At the optB86b-vdW on r2SCAN geometries level, Mo substituting for Si in CoSi2 (Fm-3m) (rich limits set by the pure elements or spontaneous vacancies, ignoring other compounds) (remark: not checked against measurements) shows a solution energy of Mo under Co-rich conditions, relative to bulk Mo of 0.01 eV and a solution energy of Mo under Si-rich conditions, relative to bulk Mo of 0.68 eV.

According to GGA-PBEsol, o-HfO2 (Pca2₁, polar) (clamped to the polar phase's (001) plane at 0% biaxial strain, in its own lowest orientation) (remark: not checked against measurements) has a calculated bandgap of 4.4 eV.

According to RPBE//rev-vdW-DF2, the reaction Ti(CH3CH(CH3)O)4* → Ti(CH3CH(CH3)O)3(CH3C(CH3)O)* + H* on Al-terminated Al3Ti(110) has an intrinsic activation energy of the surface step, from the adsorbed reactant of 1.80 eV and an Ea,app (from the gas-phase reactant) of 1.47 eV.

At the ωB97M-V/SMD//B3LYP-D4 with no outer waters level, the aqueous conversion of [MoO2(C4H4O5)(H2O)2] (distorted octahedral, singlet, ligand bound by 1 alcohol O and 1 carboxyl O, protonated at carboxyl O) to [MoO2(C4H5O5)(OH)] (octahedral, singlet, ligand bound by 1 alcohol OH and 2 carboxyl O, protonated at carboxyl O and coordinated alcohol O) (balanced by liquid water; ligand, in any protonation state: L-malate) (remark: not checked against measurements) shows a ΔG° at 25 °C of -6.9 kJ/mol.

At the r2SCAN + transition-state theory level, an O vacancy holding one H in amorphous InGaZnO4 (mean over sites) (remark: a learned potential made the glass; not checked against measurements; in r2SCAN it would probably ionise first at some sites) shows a log10 of the hop rate (s⁻¹) for the lowest-barrier jump of metal-bound H to form a hydroxyl, charge state +1, 100 °C of -2.7, a log10 of the hop rate (s⁻¹) for the lowest-barrier jump of metal-bound H to form a hydroxyl, charge state +1, 250 °C of 1.8 and a log10 of the hop rate (s⁻¹) for the lowest-barrier jump of metal-bound H to form a hydroxyl, charge state +1, 400 °C of 4.4.

At the r²SCAN level, an O atom (bonded to 2 In and 2 Zn; 3.26 Å from the defect) at interstitial H (charge +1; as a hydroxyl; nearest metals Zn at 2.3 Å, Zn at 2.5 Å, In at 2.5 Å, In at 2.7 Å and In at 2.9 Å) in amorphous In-Ga-Zn oxide (In:Ga:Zn = 5:1:6) (remark: such values missed their lab check; a learned potential made the glass) shows a C_Q(¹⁷O) of -1.82 MHz and a η (EFG) of 0.65.

At the r²SCAN level, interstitial H in amorphous In-Ga-Zn-O with an In:Ga:Zn atomic ratio of 3:1:1 (mean over O sites bonded to 2 In + 2 Zn) (remark: a learned potential made the glass; not checked against measurements) shows an energy offset from the mean O site, q = +1 of -0.08 eV.

At the harmonic transition-state theory on r2SCAN+rVV10//rev-vdW-DF2 level, the reaction Mo(N(CH3)2)3* → Mo(N(CH3)2)2* + N(CH3)2* on Mo(321) (remark: the same calculation in rev-vdW-DF2 missed its lab check on barriers) shows a log₁₀ of the forward rate constant kf (s⁻¹) at 200 °C of 12.6, a log₁₀ of the forward rate constant kf (s⁻¹) at 300 °C of 12.7, a log₁₀ of the forward rate constant kf (s⁻¹) at 400 °C of 12.7 and a lg(k_rev/s⁻¹) at 300 °C, site-normalised, unit coverages of 0.3.